Calculated properties

Q: What does DFT-LDA give for the nonpolar orthorhombic Pbcn polymorph of HfO₂ in which Sc occupies 6.25% of the metal positions and H occupies 3.12% of the anion positions (fully relaxed, single Hf₃₀Sc₂O₆₂H₂ SQS) (remark: not checked against measurements)?
A: The shortest cell edge in the pseudocubic setting is 4.887 Å, the second-longest pseudocubic lattice parameter is 5.143 Å and the longest cell edge in the pseudocubic setting is 5.628 Å.

Task: estimate the r2SCAN on r2SCAN+rVV10 geometries result for intact adsorbed RuCp2 on clean (101̄0) surface of β-Si₃N₄ (surface coverage 0.76 nm⁻²).
Answer: E_vac(with adsorbate) − E_vac(without adsorbate) -2.34 eV

Task: estimate the r2SCAN molecular dynamics result for one impact of a neutral 50 eV Ar atom on free sheet of graphene (incident along the normal, aimed at a point 0.1 Å from the middle of the widest gap between the top atoms, on a line that passes 1.32 Å from C at the top and 1.36 Å from C at the top, slab at 0 K, depths below the host's highest atom, negative above it) (remark: one trajectory, not a mean).
Answer: depth of the incident particle at 0.8 fs -3.17 Å, depth of the incident particle at 5 fs -2.52 Å, depth of the incident particle at 9.3 fs -1.87 Å, depth of the incident particle at 13.8 fs -1.23 Å, depth of the incident particle at 16 fs -0.98 Å and depth of the incident particle at 21.4 fs -0.49 Å

Task: estimate the RPBE on rescaled r2SCAN geometries result for TaC (tantalum(IV) carbide) (space group No. 225) (remark: not checked against measurements).
Answer: bulk ballistic conductance per unit area along [101̄] at 300 K 1.06 ×10¹⁵ S/m²

Task: estimate the r2SCAN+rVV10 result for the band of the symmetric Hf-O stretch of OH bonded to two Hf (mixed with the bend of OH bonded to two Hf; one mode per cell) at the reacting site after the step OH* + MeSO3H → O3SMe* + H2O on hydroxylated monoclinic HfO2(-111), with 2.3 terminal OH and 2.3 bridging OH per nm² (1.3 nm² cell) (remark: such values missed their lab check in r2SCAN+rVV10; the product may have lower forms; less sure, as it couples to atoms that were held).
Answer: band position (harmonic approximation) 443 cm^-1

Task: estimate the G0W0@ωB97X-D3(BJ)//ωB97X-D3(BJ) result for gaseous Fe(OAc)3 (name: tris(acetato)iron) (remark: not checked against measurements).
Answer: EB of occupied level 25 (numbered from the HOMO, degenerate levels grouped) 24.4 eV, EB of occupied level 26 (numbered from the HOMO, degenerate levels grouped) 30.3 eV and EB of occupied level 27 (numbered from the HOMO, degenerate levels grouped) 33.6 eV

Q: What does PBEsol on HSE06 geometries give for the Ca-Zr pair (Ca_Al–Zr_Al) in AlN (aluminium nitride) (charge -1, spin 1/2, about Cs symmetry, nucleus: N with 4 Al at 1.92 to 1.95 Å and 1 Zr at 2.73 Å, 2.73 Å from the atom with the most spin) (remark: rough, as it's sensitive to the k-mesh)?
A: The a_iso(¹⁴N) is 6.05 MHz and the dipolar hyperfine coupling T of ¹⁴N (A∥ = A_iso + 2T) is 0.67 MHz.

Q: What does rev-vdW-DF2 give for WCl₅ on unpassivated C54-TiSi₂(001) (undissociated, 0.64 molecules/nm²) (remark: not checked against measurements; the thin slab distorts; the surface is metastable, as it has a lower form; at best metastable, as a reacted form is lower in r2SCAN+rVV10)?
A: The adsorption energy E_ads (negative = exothermic) is -6.45 eV.

Task: estimate the PBE0-D3(BJ) on r2SCAN+rVV10 geometries result for one N2 molecule in GeSe with an amorphous structure (at one cell's bottleneck, in a ring of 9 Ge and 6 Se atoms, centred 2.09 Å from the nearest atom of the undisturbed glass, closest contact N to Ge 2.50 Å) (remark: not checked against measurements; a learned potential made the glass; a lower path may be missing; the top is approximate, as no saddle converged).
Answer: permeation activation energy EP (maximum along the most favorable pathway through the glass, measured from the free gas) 1.86 eV and migration energy Em (deepest site to the peak of the lowest-barrier path across the glass) 1.61 eV

Task: estimate the ωB97M-V/SMD//B3LYP-D4 result for the first intermediate in the aqueous cleavage of the Si-H bond of Si(SiH3)2(OH)-H (a cluster model of silicon) by water (helped by NH3) (3 further explicit waters, etchant at 1 mol/L, associative path; at this point: adduct).
Answer: Wiberg bond order (WBO) of the silicon–hydrogen bond to the leaving group 0.89, central Si atomic charge (IAO) 0.72 e and IAO-derived partial atomic charge on the H being displaced -0.18 e

Q: What does HSE06 on r2SCAN geometries give for a Ga atom (bonded to 4 O; 2.98 Å from the defect) at an O vacancy holding two H (charge +2; as one H on metal and a hydroxyl; the missing O was bonded to 2 Ga and 1 Zn; nearest metals Ga at 1.9 Å, Ga at 1.9 Å, Ga at 3.5 Å, Zn at 3.8 Å and Ga at 3.8 Å) in amorphous gallium-zinc oxide (1:1 Ga:Zn) (remark: such values missed their lab check; a learned potential made the glass; includes a lasting rearrangement of the glass)?
A: The C_Q(⁷¹Ga) is 13.8 MHz.

Q: What does DD-RSH-CAM give for an Er-for-Al substitution (Er_Al) in ordered Ga₀.₅Al₀.₅Sb (space group No. 115) (ordered phase of the alloy)?
A: The dNN(Er–Sb) at q = 0 is 2.91 Å and the Er dopant offset from the lattice site at q = 0 is 0.03 Å.

Task: estimate the r2SCAN+rVV10 result for BCl₃ adsorbate on As–S-paired GaAs(100)-(2×2) (undissociated, 0.78 molecules/nm²).
Answer: q_ads (Bader, net) -0.36 e and vacuum level shift upon adsorption 0.77 eV

Q: What does HSE06 on r2SCAN geometries give for an O atom (of a hydroxyl; neighbours In at 2.17 Å (which has 6 O), In at 2.23 Å (5 O); H at 0.986 Å; 0.99 Å from the defect) at interstitial H (charge -1; as a hydroxyl; nearest metals In at 2.7 Å, In at 2.7 Å, In at 2.7 Å, In at 2.8 Å and Ga at 3.1 Å) in amorphous In-Ga-Zn oxide (In:Ga:Zn = 3:1:1) (remark: such values missed their lab check; a learned potential made the glass; metals trap two of the electrons, and in HSE06 such forms are almost never as stable as charge +1; includes a lasting rearrangement of the glass)?
A: The C_Q(¹⁷O) is -5.33 MHz and the η (EFG) is 0.88.

Q: What does HISS give for an O-vacancy–Cl complex near the interface of HfO₂ on SiO₂ on Si(001) (d = 0.1 Å from interface 1 (upper Si(001)/a-SiO₂ interface) into amorphous SiO₂) (remark: one site in one model; shallow levels aren't counted; the passivant doesn't stay bonded at the defect; its depth differs with its charge)?
A: The equilibrium charge state for any Fermi level position in the Si gap is -1 e.

Q: What does r2SCAN+rVV10 give for the reaction Hf-O + HBr → Hf-Br + H-O of one molecule with one Hf-O bond in amorphous Hf2Si2O5N2 (at one 2.02 Å bond picked for a low transition state, with the attacked Hf bonded to 3 O and 2 N, and the leaving O to 1 Si and 1 Hf at an angle of 104° to the bond) (remark: a learned potential made the glass)?
A: The zero-point energy correction to the pre-reaction complex energy (relative to the free gas and the empty glass) is 0.06 eV.

Task: estimate the r2SCAN ΔSCF on HSE06 geometries result for an added F atom (bonded to 1 Ge at 1.77 Å; 0.8 Å into the amorphous Al2O3 from the interface) at a Ge dangling bond (backed by three Ge) with added F (charge 0; 0.4 Å into the amorphous Al2O3 from the interface) in a stack of Al₂O₃ on (001) germanium (remark: atoms' shifts narrowly missed their lab check; one small model of the interface; the defect has rebonded away from its first site).
Answer: F 1s BE (vs. Ge VBM, calibrated to one measured peak) 683.72 eV

Q: What does r2SCAN meta-GGA give for the Na-H pair (Na_Zn–Hᵢ) in zinc-blende ZnS (most stable configuration of each charge state) (remark: not checked against measurements)?
A: The relaxation volume ΔV_rel of the 0 charge state is 15.4 Å^3, the dE_f/dε for biaxial strain in the (001) plane, tension positive, q = 0 is -61 meV/%, the rate of change of the formation energy with uniaxial-stress tensile strain along [110], q = 0, lowest value over orientations is -51 meV/% and the highest slope of formation energy vs. tensile strain among defect orientations, uniaxial stress along [110], charge 0 is -12 meV/%.

Q: What does PBEsol ΔSCF on r2SCAN geometries give for Mg on Ga's site next to Si on Ga's site in beta-Ga2O3 (space group C2/m) (charge 0, on the Ga site with 6 O at 1.94 to 2.07 Å and the Ga site with 4 O at 1.84 to 1.87 Å, atom: Si with 4 O at 1.63 to 1.67 Å, part of the defect) (remark: such values missed their lab check; the frozen core may make Si's shifts 10 to 20% too large)?
A: The Si 2p XPS chemical shift vs. Si on the Ga site (q = +1) is -0.38 eV.

Q: What does r2SCAN+rVV10 give for a parallel bilayer of GaSe-type InS on ZrSe2 sliding from AbC AbbA to AbC BccB stacking (stacking listed bottom to top, anions in uppercase, layers strained to a common in-plane lattice constant) (remark: not checked against measurements)?
A: The per-cell sliding energy barrier out of AbC AbbA stacking is 22.82 meV per unit cell, the ΔE_slide/A out of AbC AbbA stacking is 1.802 meV/Å², the sliding barrier per unit cell out of AbC BccB stacking is 9.25 meV per unit cell and the peak interlayer shear stress (out of AbC AbbA stacking) is 379 MPa.

Q: What does harmonic transition-state theory on optB88-vdW//rev-vdW-DF2 give for the reaction Co(CH2CHCH2)(CO)3* + H* → Co(CO)3* + CH3CHCH2* on Co/Si-terminated CoSi2(110) (remark: the same calculation in rev-vdW-DF2 missed its lab check on barriers; an adsorbed state has a lower form, perhaps behind a barrier; the path may rise further; only an estimate, as no saddle converged)?
A: The log₁₀(k1/s⁻¹), forward step, per site with θ = 1 for each adsorbed reactant, T = 200 °C is 8.7, the log₁₀(k1/s⁻¹), forward step, per site with θ = 1 for each adsorbed reactant, T = 300 °C is 9.2 and the log₁₀(k1/s⁻¹), forward step, per site with θ = 1 for each adsorbed reactant, T = 400 °C is 9.6.

Q: What does HISS give for In on the P sublattice near the interface of an In₀.₅Ga₀.₅As film pseudomorphic to InP(001) (2.1 Å from interface 1 on the InP side, site with 4 In neighbors) (remark: one site in one model; the same calculation in HSE06 missed its lab check)?
A: The spacing of the (q/q−1) and (q+1/q) charge transition levels, U_eff = ε(q/q−1) − ε(q+1/q), at q = +1 is 0.32 eV, the spacing of the (q/q−1) and (q+1/q) charge transition levels, U_eff = ε(q/q−1) − ε(q+1/q), at q = 0 is 0.35 eV and the spacing of the (q/q−1) and (q+1/q) charge transition levels, U_eff = ε(q/q−1) − ε(q+1/q), at q = -1 is 0.46 eV.

Task: estimate the PBEsol on HSE06 geometries result for a Ge-for-Y substitution (Ge_Y) in C-type yttrium sesquioxide (charge 0, spin 1/2, on the Y site with 6 O at a mean 2.28 Å, about C3 symmetry, nucleus: O with 3 Y at 2.17 to 2.23 Å, 2.62 Å from the atom with the most spin, mean of 3 alike) (remark: this charge is never the stable one).
Answer: ¹⁷O Fermi contact term -32.2 MHz, A_dip(¹⁷O) (A∥ = A_iso + 2A_dip) -8.23 MHz, ¹⁷O quadrupole coupling constant -1.99 MHz and spin density integrated over the atom's Voronoi cell 0.068 electrons

Task: estimate the rev-vdW-DF2 result for chlorine-assisted abstraction HCOOH* + Cl* → HCOO* + HCl* on Ir(111) precovered with 7.8 Cl per nm² (cell cross-section 1.03 nm^2) (remark: this method missed its lab check on clean surfaces' barriers; the search may have missed a lower arrangement of the layer; it binds differently on the clean surface).
Answer: difference in gas-referenced transition-state energy between the covered and clean surfaces (covered − clean) 1.66 eV